Calculated properties

Task: estimate the PBE0-D3(BJ)/SMD//B3LYP-D4 result for the cleavage of the Si-N bond in SiF₃-NHSiH₃ (a Si3N4 model cluster) by aqueous F⁻ (1 further explicit water, etchant at 1 mol/L, an alternative to the lowest path found, associative path) (remark: this method missed its lab check; with so few waters the separated reactants lie too high, so the etchant seems too reactive; ωB97M-V's Si-N barriers are far below those from measured etch rates).
Answer: Gibbs free energy barrier at 25 °C (largest rise from the reactants or any preceding minimum) 79.8 kJ mol⁻¹

Q: What does r2SCAN+rVV10 give for SiCl₄ on clean Cu(111) (coverage 1.14 per nm², reacted: split into SiCl3 (on Cu) and Cl (on Cu), 1 Si-Cl bond opened) (remark: this method missed its lab check; other products may be lower)?
A: The ΔE_ads, reactive, from the gas phase (exothermic < 0) is -1.48 eV.

Q: What does PBE0-D3(BJ)/SMD//B3LYP-D4 with no outer waters and a literature proton hydration energy give for the aqueous half-reaction [RuOF4(H2O)] + 2 e⁻ ⇌ [RuF4(OH)2]²⁻ (remark: the same calculation in ωB97M-V/SMD missed its lab check; the method's mean absolute error on like measurements is 0.38 V)?
A: The standard reduction potential vs. SHE is 1.61 V.

Task: estimate the r2SCAN+rVV10 result for HBr on hydroxyl-covered β-Ga₂O₃(010), terminal OH density 5.8 nm⁻², bridging OH density 5.8 nm⁻² (coverage 0.73 per nm², reacted: split into Br (on Ga) and H (on O), 1 Br-H bond opened) (remark: not checked against measurements; other products may be lower).
Answer: ΔE_ads, reactive, from the gas phase (exothermic < 0) -1.54 eV

Task: estimate the DD-r2SCAN result for a vacancy of O in monoclinic HfO2 in P21/c (on the O site with 4 Hf neighbours at a mean 2.20 Å, net spin 1 μB at charge +1 and 0 μB at charge 0, in a metastable form at charge +1) (remark: the host also self-traps holes; such values missed their lab check).
Answer: photon energy of vertical emission on hole capture at charge 0, if radiative 3.16 eV and vertical photoionisation energy for hole release from charge state +1 5.21 eV

Q: What does rev-vdW-DF2//r2SCAN+rVV10 give for dicarbonyl(methylcyclopentadienyl)(nitrosyl)molybdenum adsorbed on a full inhibitor layer of acetylacetone (enol) (bound by Hacac + NH2* → C5H7O2* + NH3; 3.4 per nm²), less one molecule per cell, on NH₂/NH-terminated amorphous Si₃N₄ (4.3 NH₂/nm², 4.3 NH/nm²) (A = 1.16 nm² per cell) (remark: not checked against measurements; one patch of a glass that a learned potential made; the slab has a lower form)?
A: The E_ads of the molecule (negative = bound) is -0.73 eV.

Q: What does HSE06+D3(BJ)//r2SCAN+rVV10 give for a 2-atom Ir cluster on bare AlN(10-10) (unreacted with the surface) (remark: the same calculation in r2SCAN+rVV10 missed its lab check)?
A: The energy of the heaped or upright form less the flat-lying form is 1.70 eV.

Q: What does DFT (r2SCAN) give for interstitial P (Pᵢ) in cubic BAs (minimum-energy geometry along the jump path) (remark: not checked against measurements)?
A: The lowest principal value of the elastic dipole tensor for q = -1, EF = E_VBM (positive = expansive) is 10.4 eV, the P2 (principal elastic dipole components ordered P1 ≤ P2 ≤ P3, positive = expansive), q = -1, EF = E_VBM is 13.0 eV and the largest elastic dipole eigenvalue at charge -1, Fermi energy at the valence-band maximum (positive if the lattice expands) is 35.7 eV.

Q: What does r2SCAN+rVV10//rev-vdW-DF2 give for the formation of Me-amd* and O* from CH₃NC(CH₃)(O)NCH₃* on the (10-11) surface of ruthenium (Me-amd: N,N'-dimethylacetamidinate) (remark: the same calculation in rev-vdW-DF2 missed its lab check)?
A: The Ea from the adsorbed reactant is 0.45 eV.

Task: estimate the PBE0-D3(BJ)//ωB97X-D3(BJ) result for the gas-phase dissociative electron attachment e⁻ + BMe(OH)2 → BMe(OH)⁻ + OH (remark: not checked against measurements).
Answer: thermochemical threshold at 0 K 6.14 eV

Q: What does DFT (r2SCAN) give for a Ga atom (neighbours O at 1.83, 1.84 and 1.91 Å; H at 1.73 Å; nearest metal Zn at 2.76 Å; 1.73 Å from the defect) at an O vacancy holding one H (charge 0; as H on metal; the missing O was bonded to 2 Ga and 1 Zn; nearest metals Ga at 1.8 Å, Ga at 2.0 Å, Zn at 2.4 Å, Ga at 3.6 Å and Ga at 3.7 Å) in amorphous oxide of Ga and Zn in the atomic ratio 1:1 (remark: a learned potential made the glass; this form is never the stable one in HSE06)?
A: The local s spin magnetization inside the PAW sphere is 0.007 electrons, the spin-up minus spin-down p occupancy of the atom's PAW sphere is 0.018 electrons and the d spin density integrated over the atom's PAW sphere is 0.017 electrons.

Task: estimate the rev-vdW-DF2 result for Al(CH₃)₃* on W(110) (remark: this method missed its lab check; some starts fell apart, so it may be short-lived).
Answer: E_ads (negative if bound) -1.88 eV and energy of formation from Al(s), CH₄(g) and H₂(g) 0.13 eV

Q: What does CCSD(T)//ωB97X-D3(BJ) give for the gas-phase ion-pair dissociation e⁻ + RuHCl₃ → RuCl₃⁺ + H⁻ + e⁻ (remark: not checked against measurements; some of this molecule's thresholds have a large triples correction; a ground state's spin is unsure)?
A: The thermochemical threshold at 0 K is 11.17 eV.

Q: What does HSE06 on r2SCAN geometries give for an O atom (bonded to 1 Ga and 2 Zn; to 1 Ga and 3 Zn without the defect; 3.57 Å from the defect) at an O vacancy (charge 0; the missing O was bonded to 1 Ga and 3 Zn; nearest metals Zn at 1.7 Å, Ga at 1.8 Å, Zn at 2.2 Å, Zn at 3.3 Å and Zn at 3.5 Å) in amorphous InGaZnO4 of low density (5.53 g/cm³) (remark: such values missed their lab check; a learned potential made the glass)?
A: The oxygen-17 quadrupolar coupling C_Q is -3.43 MHz.

Q: What does rev-vdW-DF2 give for an ordered monolayer of the thiol C2H6S (R-SH → RS* + ½ H2, R = ethyl) on bare TiN(100) (4.48 molecules per nm², 2 per cell) (remark: this kind of calculation missed its lab check; such changes were mostly too negative)?
A: The work function change upon coating is 0.90 eV.

Q: What does LDA on r2SCAN+rVV10 geometries give for a vacuum-separated ZrO₂ (112) slab containing 8 cation planes and constructed from the tetragonal structure (space group P42/nmc) (orientation referred to a 3.6 Å × 3.6 Å × 5.2 Å cell, in-plane strain εxx = εyy = +1.5%, uncovered faces) (remark: not checked against measurements)?
A: The total energy of the uncleaved crystal at matching strain relative to that of undeformed monoclinic bulk (space group P21/c) is 86.4 meV per cation.

Task: estimate the rev-vdW-DF2 result for CH₂CH₂I* on Ni(111) (remark: some starts fell apart, so it may be short-lived).
Answer: closest C(ads)–Ni(surf) contact 2.10 Å, longest intra-adsorbate C-H bond length 1.14 Å, C-C bond length of the adsorbed species 1.51 Å and internal C-I bond length of the adsorbate 2.24 Å

Q: What does r2SCAN+rVV10 give for a shorted capacitor of wurtzite Al0.67Sc0.33N (0001) between TiN(001) electrodes (8 cation planes thick, ordered alloy with zigzag chains of the rarer cation, rock-salt TiN strained to fit the film, abrupt single-domain model) (remark: not checked against measurements)?
A: The min. principal electrode strain for lattice matching to the film (tensile > 0) is -5.6 % and the first principal strain ε1 of the electrode lattice-matched to the film (tension positive) is -1.4 %.

Task: estimate the DFT (r2SCAN) result for a metal with a share of the trapped electrons at interstitial H (charge -1; with two electrons trapped on metals) in amorphous mixed oxide of indium, gallium and zinc in the atomic proportions 2:1:1 (remark: such values missed their lab check; a learned potential made the glass; some sites may ionize in a larger cell; some sites aren't minima in HSE06; most sites include a lasting rearrangement of the glass; most sites are probably less stable than at charge +1).
Answer: arithmetic mean of the unsigned ⁷¹Ga quadrupole couplings C_Q (eQV_zz/h) at 5 such gallium sites 20.0 MHz, min abs(C_Q) of ⁷¹Ga for 5 sites with Ga as that atom 14.3 MHz, maximum magnitude of C_Q(⁷¹Ga) over 5 such Ga sites 34.7 MHz and 1σ scatter in the magnitude of C_Q(⁷¹Ga) over 5 sites occupied by Ga 8.4 MHz

Task: estimate the r2SCAN+rVV10 result for Hf₀.₅Zr₀.₅O₂ (Pca2₁) doped with Ti at 18.8% of the cation sublattice (fully relaxed Hf₁₃Zr₁₃Ti₆O₆₄ supercell, one special quasi-random structure).
Answer: effective coordination number of titanium 5.7, average first-shell bond length of Ti 1.999 Å, effective coordination number of hafnium 6.7, average first-shell bond length of Hf 2.122 Å, effective coordination number of zirconium 6.7 and average first-shell bond length of Zr 2.136 Å

Q: What does r2SCAN+rVV10 give for AlN, layered hexagonal, buckling suppressed by constraint, Sc dopant on 33.3% of cation sites (fully relaxed Al₃₂Sc₁₆N₄₈ supercell, one special quasi-random structure) (remark: the same calculation in HSE06 missed its lab check)?
A: The computed E_gap (counting any defect levels) is 1.88 eV.

Task: estimate the DFT (r2SCAN) result for the Y adatom on Al-terminated D019 Al3Y(10-11) (ideal cut, lowest-energy termination) (remark: this method missed its lab check on pure metals' adatoms; its lowest form is Y on Al's site plus Al adatom; a lower path may exist; uses lower magnetic states in which it wasn't relaxed; this ideal face wouldn't be stable in equilibrium).
Answer: diffusion barrier Em perpendicular to [010] 1.37 eV, diffusion activation energy Q = E_f + Em across [010], stoichiometric crystal at 300 °C 2.85 eV and energy barrier for migration transverse to [010] from the lowest metastable minimum on the path 0.98 eV

Task: estimate the transition-state theory on rev-vdW-DF2//r2SCAN+rVV10 (no better than guessing on published processes) result for the initial uptake of bis(ethylcyclopentadienyl)ruthenium after the inhibitor 2,2,6,6-tetramethyl-3,5-heptanedione (enol) (100 Pa; a layer with a one-molecule gap in each cell wherever it stays) on bare Ru(0001) vs. methylated amorphous SiO₂ standing in for SiOCH, σ(Si-CH₃) = 2.8 nm⁻², σ(OH) = 1.4 nm⁻² (10 Pa precursor partial pressure) (remark: this method missed its lab check on sticking probabilities; first steps on ideal surfaces, not a film's selectivity; one patch of a glass that a learned potential made; the limits are for a further step that takes 1 s or no time; the slab may have a lower form; this approach missed its lab check on selectivity; uptake on Ru(0001) is rough; uptake on SiOCH may be too high).
Answer: lower limit of log10 r_uptake(Ru(0001)) − log10 r_uptake(SiOCH) at 150 °C 18.2 and upper end of the range of log10(rate on Ru(0001) / rate on SiOCH) for uptake at 150 °C 21.1

Task: estimate the rev-vdW-DF2 result for the reaction AlH2(CH2CHCH2)* → AlH2* + CH2CHCH2* on Al/Ni-terminated NiAl(110) (remark: this method puts whole depositions too far uphill).
Answer: surface reaction energy ΔE, each adsorbate in its own cell 0.28 eV

Q: What does DFT (r2SCAN) give for monoclinic (P21/c) HfO2 with La on 3.12% of the cation sites and Nb on 3.12% of the cation sites (stress-free, one quasi-random Hf30LaNbO64 cell) (remark: not checked against measurements)?
A: The shortest axis of the pseudocubic unit cell is 5.131 Å, the pseudocubic lattice parameter bpc, with apc ≤ bpc ≤ cpc is 5.197 Å and the longest pseudocubic lattice parameter is 5.305 Å.

Q: What does r2SCAN on r2SCAN+rVV10 geometries give for a freestanding (100)-oriented ZrO₂ thin film 6 cation layers thick, cut from the ferroelectric orthorhombic Pca2_1 phase (polar axis along c, 1×2 supercell, clean surfaces, 1 Sr substituting for Zr in the outermost cation layer, 1 O vacancy, both per 51 Å² supercell) (remark: not checked against measurements)?
A: The solution energy with chemical potentials set by B1 SrO and m-ZrO₂ is -0.561 eV per Sr and the doping-induced change in the vacuum level difference (dopant-side surface minus opposite surface) is -1.21 eV.

Task: estimate the ωB97M-V//ωB97X-D3(BJ) result for the gas-phase dissociation Fe(PF3)3⁺ → Fe(PF3)2⁺ + PF3 (remark: not checked against measurements).
Answer: ΔE_diss(0 K) 0.77 eV

Q: What does B3LYP-D4/C-PCM give for Si(OSiH₃)₂(OH)-CH₃ in water (prior to attack on the bond marked by the dash)?
A: The Si–C distance to the leaving group is 1.836 Å.

Task: estimate the DFT-PBEsol result for a Fe monomer on Mo(110) (remark: the same calculation in r2SCAN+rVV10 missed its lab check on metal adatoms).
Answer: ΔE_ads from the free atom (negative = exothermic) -4.885 eV

Task: estimate the r2SCAN+rVV10 result for an individual Ti adatom on monolayer graphene.
Answer: shortest distance to an C atom at the transition state of the lowest-barrier hop 2.24 Å, height h at the TS of the most favorable hop, above the top atom of the clean surface 2.09 Å, q_Bader at the saddle point of the easiest hop 0.68 e and adatom spin moment magnitude (Hirshfeld) at the lowest-barrier hopping saddle point 2.88 μB

Task: estimate the transition-state theory on HSE06-D3(BJ)//r2SCAN+rVV10 result for the reaction O-H* + Hf(NMe2)4 → O-Hf(NMe2)3* + HNMe2 (Hf(NMe2)4 = tetrakis(dimethylamido)hafnium) on native oxide of molybdenum, modeled as amorphous MoO₃ with 4.1 OH per nm² (in-plane cell area 1.46 nm², pressure of the gas 10 Pa) (remark: not checked against measurements; a structure isn't fully relaxed; an upper limit; its electronic state is in doubt; one patch of a glass that a learned potential made; the path was followed in a higher electronic state).
Answer: Ea,des of the gaseous product at 250 °C (Arrhenius) 1.17 eV and log10(k_des/s⁻¹) of the gaseous product at 250 °C 7.5

Task: estimate the scalar-relativistic r2SCAN result for the Ru + Sb system (two neutral atoms in free space) (ΔE = E_pair − ΣE_atom, lowest electronic state identified) (remark: not checked against measurements).
Answer: energy relative to the separated atoms at R = 1.4 Å 44.99 eV, energy relative to the separated atoms at R = 1.5 Å 28.29 eV, energy relative to the separated atoms at R = 1.6 Å 17.27 eV, energy relative to the separated atoms at R = 1.8 Å 4.985 eV, energy relative to the separated atoms at R = 2 Å -0.102 eV and energy relative to the separated atoms at R = 2.2 Å -1.838 eV